DFT results

HISS predicts that a Sc–H defect pair (Sc_Hf–H_i) in ordered Hf0.5Zr0.5O2 (Pc) (total magnetization (μB): 1 for q = +1, 0 for q = 0, metastable minimum for q = +1) has a configuration-coordinate difference ΔQ between the q = +1 and q = 0 equilibrium geometries of 2.82 amu^½ Å and a maximum atomic displacement between charge states +1 and 0 of 0.19 angstrom.
HSE06 hybrid DFT predicts that O-vacancy defect near the interface between GeO2 and Ge(110) (5.2 Å from interface 1 in a-GeO2, coordinated by 2 Ge) (remark: one site in one model; one charge is only metastable; this method missed its lab check; includes rebonding) has a configuration-coordinate difference ΔQ between the +2 and +1 charge states of 18.8 amu^½ Å.
HISS predicts that a B–vacancy defect pair (BGa–VAs) in zinc-blende GaAs (total magnetization (μB): 1 for q = 0, 0 for q = -1, metastable minimum for q = 0) (remark: the same atoms are lower as another defect; the pair isn't bound at some charges) has a configuration-coordinate difference ΔQ between the q = 0 and q = -1 equilibrium geometries of 9.29 amu^½ Å and a maximum atomic displacement between charge states 0 and -1 of 0.86 angstrom.
HISS gives Cu on Y's site in cubic Y2O3 (Ia-3) (on the Y site with 6 O neighbours at a mean 2.28 Å, net spin 1 μB at charge +1 and 2 μB at charge 0, in a metastable form at charge 0) a configuration-coordinate difference ΔQ between the q = +1 and q = 0 equilibrium geometries of 2.34 amu^½ Å and a maximum atomic displacement between charge states +1 and 0 of 0.28 angstrom.
HISS predicts that Mg on Si's site next to interstitial Li in alpha-quartz SiO2 (P3221) (net spin 1 μB at charge +2 and 2 μB at charge +1, in a metastable form at charge +1) (remark: it has rearranged away from the named sites; the same atoms are lower as another defect) has a configuration-coordinate difference ΔQ between the q = +2 and q = +1 equilibrium geometries of 9.56 amu^½ Å and a maximum atomic displacement between charge states +2 and +1 of 1.09 angstrom.
r2SCAN meta-GGA predicts that a substitutional N impurity at the O site (NO) in rhombohedral LaAlO3 (total magnetization (μB): 0 for q = +3, 1 for q = +2, metastable minimum for q = +2) (remark: it has rearranged away from the named sites; one charge is never the lowest (negative U)) has a configuration-coordinate difference ΔQ between the q = +3 and q = +2 equilibrium geometries of 5.05 amu^½ Å and a maximum atomic displacement between charge states +3 and +2 of 0.61 angstrom.
HISS predicts that In on Hf's site next to Lu on Hf's site in monoclinic HfO2 (P21/c) (net spin 0 μB at charge 0 and 1 μB at charge -1) (remark: one charge is never the lowest (negative U)) has a configuration-coordinate difference ΔQ between the q = 0 and q = -1 equilibrium geometries of 6.33 amu^½ Å and a maximum atomic displacement between charge states 0 and -1 of 0.99 angstrom.
HISS gives a Hf–vacancy defect pair (HfSi–VN) in β-Si3N4 (3-fold Si-coordinated N site, mean distance 1.74 Å, total magnetic moment 1 μB for q = -2 and 0 μB for q = -3) a configuration-coordinate difference ΔQ between the q = -2 and q = -3 equilibrium geometries of 2.15 amu^½ Å and a maximum atomic displacement between charge states -2 and -3 of 0.34 angstrom.